First-principles data

Calculations on a film of Pt on CdZnTe2(110) with r2SCAN with HSE06 band edges (remark: this method failed a lab check: a barrier's change between two contacts on one III–V crystal; this method failed a lab check: a barrier's change between two nitrides or other such compounds on Si or Ge) yield a Schottky barrier to the conduction band of 0.681 eV and a Schottky barrier to the valence band of 0.795 eV. With r2SCAN+rVV10 with HSE06 band edges, we obtain for single-layer HfS2 contacted by AuIn2(111) (remark: this method failed a lab check: a barrier's change between two contacts, against spectra) a Schottky barrier to the conduction band of 0.275 eV and a Schottky barrier to the valence band of 1.78 eV. With r2SCAN+rVV10 with HSE06 band edges, we obtain for P4/mmm NbIr(110) on Fm-3m BaO(100) (remark: this method failed a lab check: a barrier's change between two metals on one substrate) a Schottky barrier to the conduction band of 0.0580 eV and a Schottky barrier to the valence band of 3.17 eV. Calculations on a tetragonal Pd4S(100) contact on rhombohedral MoS2(0001) with r2SCAN+rVV10 with HSE06 band edges (remark: this method failed a lab check: a barrier's change between two metals on one substrate) yield a Schottky barrier to the conduction band of 0.612 eV and a Schottky barrier to the valence band of 0.799 eV. With r2SCAN+rVV10 with HSE06 band edges, we obtain for Cmcm CrB(010) on R-3 MgTiO3(10-14) (remark: this method failed a lab check: a barrier's change between two metals on one substrate) a Schottky barrier to the conduction band of 1.12 eV and a Schottky barrier to the valence band of 4.15 eV. Calculations on a film of Cr on ZnSe(001) with r2SCAN with HSE06 band edges (remark: this method failed a lab check: a barrier's change between two contacts on one III–V crystal; this method failed a lab check: a barrier's change between two nitrides or other such compounds on Si or Ge) yield a Schottky barrier to the conduction band of 1.45 eV and a Schottky barrier to the valence band of 0.843 eV. As measured, Cr on ZnSe has a Schottky barrier for electrons of 1.26 eV (Cr/Au contact, vapour-phase-grown ZnSe). Calculations on the amorphous Si0.6Zn0.4O1.6/GaN insulator-semiconductor interface with r2SCAN with hybrid band edges (remark: a learned potential made the glass; this method failed a lab check: barrier for electrons) yield a ΔEc (barrier for electrons) of 2.30 eV. Calculations on a cubic LuPd(100) contact on TiO2(112) [I4_1/amd] with r2SCAN+rVV10 with HSE06 band edges (remark: this method failed a lab check: a barrier's change between two metals on one substrate) yield a Schottky barrier to the conduction band of 0.207 eV and a Schottky barrier to the valence band of 3.38 eV. Calculations on single-layer SnSe contacted by Pt(111) with r2SCAN+rVV10 with HSE06 band edges (remark: the sheet didn't stay whole; this method failed a lab check: a barrier's change between two contacts, against spectra) yield a Schottky barrier to the conduction band of 0.840 eV and a Schottky barrier to the valence band of 0.705 eV. Calculations on a hexagonal LiPd(10-10) contact on rhombohedral perovskite CsGeI3(11-20) with r2SCAN+rVV10 with HSE06 band edges (remark: this method failed a lab check: a barrier's change between two metals on one substrate) yield a Schottky barrier to the conduction band of 0.535 eV and a Schottky barrier to the valence band of 0.533 eV. With r2SCAN with hybrid band edges, we obtain for the amorphous La0.9Hf0.1O1.55/GaN insulator-semiconductor interface (remark: a learned potential made the glass; this method failed a lab check: barrier for electrons) a ΔEc (barrier for electrons) of 1.79 eV. With r2SCAN+rVV10 with HSE06 band edges, we obtain for a cubic ScPd3(110) contact on cubic ThO2(110) (remark: this method failed a lab check: a barrier's change between two metals on one substrate) a Schottky barrier to the conduction band of 1.77 eV and a Schottky barrier to the valence band of 4.26 eV.